LaZnSbS in R-3m by r2SCAN+rVV10 -> 1D u_rms(La) at 0 K 0.038 Å, 1D u_rms(Zn) at 0 K 0.053 Å, 1D u_rms(Sb) at 0 K 0.040 Å, 1D u_rms(S) at 0 K 0.052 Å
O7Si2Ti2 in C2/m by r2SCAN+U -> formation energy -3.15 eV atom⁻¹